DFT results

When Cu2MgSiSe3S (space group Cm, No. 8) is calculated with r2SCAN+rVV10, the calculated band gap is 1.47 eV.

When CuAl8Si7O28 (space group P1, No. 1) is calculated with r²SCAN, the calculated band gap is 0.73 eV.

When Pb3Bi2Po2S4 (space group R-3m, No. 166) is calculated with HSE (remark: without spin-orbit coupling), the calculated band gap is 0.66 eV.

When YZrGa (space group I4/mmm, No. 139) is calculated with GGA-PBEsol, the calculated band gap is 0.00 eV.

When SiS (space group Pnma) is calculated with HSE, the calculated band gap is 0.36 eV.

When Mg16Sn16SbP31 (space group C2, No. 5) is calculated with r2SCANh, the calculated band gap is 2.14 eV.

When P2-type NaCoO2 is calculated with HSE, the calculated band gap is 4.04 eV.

We ran HSE06+D3 on Bi2S3 (space group R-3m, No. 166) and found that its calculated band gap is 1.11 eV. Experimentally, Bi2S3 (Pnma) has a band gap of 1.3 eV (direct).

When CrCo (space group P4/mmm) is calculated with r²SCAN, the calculated band gap is 0.00 eV.

When Ca2MnTaO6 (space group P-1, No. 2) is calculated with HSE, the calculated band gap is 2.99 eV.

When V2O3(SeO4)2 (space group C2/c) is calculated with DD-r2SCANH with spin-orbit coupling, the calculated band gap is 4.69 eV.

When Tl16Hg7MoTe16 (space group Cm, No. 8) is calculated with HSE, the calculated band gap is 1.05 eV.

When SrNi2Zn (space group Pmma, No. 51) is calculated with r²SCAN, the calculated band gap is 0.00 eV.

We ran HSE on Lu2MnS4 thiospinel and found that its calculated band gap is 2.65 eV.

When Rb3BP2 (space group C2/c, No. 15) is calculated with HSE, the calculated band gap is 2.43 eV.

We ran r²SCAN on TiOsGe (space group Ima2) and found that its calculated band gap is 0.00 eV.

When orthorhombic Sc2Mo3O12 is calculated with HSE, the calculated band gap is 5.22 eV.

We ran r²SCAN on HfRhGa2 (space group Cmcm) and found that its calculated band gap is 0.00 eV.

We ran HSE on Sc17Ir6MoO36 (space group P1, No. 1) and found that its calculated band gap is 2.91 eV.

We ran HSE on LaPO (space group P2_1/m, No. 11) and found that its calculated band gap is 0.29 eV.

When BaVN2 (space group Cmce, No. 64) is calculated with DD-r2SCANH with spin-orbit coupling, the calculated band gap is 0.82 eV.

We ran HSE on K2ZnI4 (space group P2_1/m, No. 11) and found that its calculated band gap is 4.20 eV.

When Pb2Mg(BO3)2 (space group C2/c, No. 15) is calculated with r²SCAN, the calculated band gap is 3.42 eV.

We ran DD-r2SCANH with spin-orbit coupling on Ba3Sn2O7 (space group I4/mmm) and found that its calculated band gap is 4.66 eV.